First-principles data

Calculations on trigonal CsInVCl6 in P312, No. 149 with HSE yield a calculated direct band gap of 2.95 eV.

With r²SCAN, we obtain for LaYMg2Ag4 in R-3m a bulk modulus B0 of 60 GPa.

Calculations on tetragonal Ag15In4Sn in P4/mmm, No. 123 with r²SCAN yield a CIELAB lightness of 93, a color coordinate a* of -1, a CIE 1976 b* coordinate of 13 and a CIELAB chroma of 13.

Calculations on Tl8TeCl6 in R-3 with r2SCAN+rVV10 yield an energy above the ground-state hull of 88 meV/atom, a crystal binding energy relative to isolated atoms of 2.90 eV atom⁻¹, a volumetric mass density of 6.71 g/cm3 and a formation energy per atom including spin-orbit coupling of -0.871 eV atom⁻¹.

Calculations on tetragonal AgPdF4 in I4/mcm, No. 140 with r²SCAN yield a Curie temp. of 45 K, a T_ord (mean field) of 67 K, a Curie-Weiss temperature θCW of 67 K and a magnon band width of 69 meV.

Calculations on tetragonal LaRhPdP2 in P4/nmm, No. 129 with r²SCAN yield a d ln M/d ln V of 2.45 and a bulk modulus −V(∂P/∂V) of 142 GPa.

Calculations on orthorhombic Mg2MnO3 in Immm, No. 71 with r2SCAN+U yield a total magnetic moment per atom of 0.00 μB per atom.

With r2SCAN+rVV10, we obtain for monoclinic C3H3AgN2O3S in P2_1/c, No. 14 a silver 4d occupation number per atom of 9.9, a centroid of the occupied Ag 4d PDOS (E_VBM = 0) of -1.73 eV, a carbon 2p occupation number per atom of 2.7, a centroid of the occupied C 2p PDOS (E_VBM = 0) of -5.41 eV, an oxygen 2p occupation number per atom of 4.8 and a centroid of the occupied O 2p PDOS (E_VBM = 0) of -3.81 eV.

Calculations on hexagonal Mg3Ag3Ga2 in P-62m, No. 189 with r²SCAN yield a DOS at EF of 0.23 per eV per atom.

Calculations on monoclinic AgScF4 in P2_1/c, No. 14 with r2SCAN+SOC yield a valence-band spin-splitting energy of 0.00 meV, a linear spin-splitting coefficient for holes of 0.00 eV Å, a conduction band spin-splitting energy of 0.00 meV and a k-linear conduction-band spin-splitting coefficient of 0.00 eV Å.

With r2SCAN+rVV10, we obtain for hexagonal LaYH2Cl4 in P-6m2, No. 187 a splitting of the top two valence bands of 0.60 eV.

Calculations on cubic NaYB12 in Fm-3m, No. 225 with r²SCAN yield a plasma energy ħω_p of 1.47 eV, a root-mean-square Fermi velocity of 4.32 ×10⁵ m/s and a λ × ρ0 of 104 ×10⁻¹⁶ Ω m².

With r²SCAN, we obtain for tetragonal Ti5Zn2Ga in I4/mmm, No. 139 an imaginary part of the dielectric constant due to interband transitions at 0.5 eV of 57, an imaginary part of the dielectric constant due to interband transitions at 0.75 eV of 50, an imaginary part of the dielectric constant due to interband transitions at 1 eV of 37, an imaginary part of the dielectric constant due to interband transitions at 1.25 eV of 30, an imaginary part of the dielectric constant due to interband transitions at 1.5 eV of 27 and an imaginary part of the dielectric constant due to interband transitions at 2 eV of 21.

Calculations on orthorhombic Zr3Co3Zn in Cmcm, No. 63 with r²SCAN yield a CIELAB lightness of 81, a color coordinate a* of -2, a CIE 1976 b* coordinate of 2 and a CIELAB chroma of 3.

Calculations on monoclinic ScTaS4 in P2/m, No. 10 with r2SCAN+rVV10 yield a calculated spin-orbit-corrected direct band-gap energy of 0.40 eV.

Calculations on tetragonal Ba2Pd3ZnGe4 in P-4m2, No. 115 with r²SCAN yield a reflectance (λ = 450 nm) of 41 %, a reflectance (λ = 550 nm) of 57 %, a reflectance (λ = 633 nm) of 58 % and a reflectance (λ = 650 nm) of 59 %.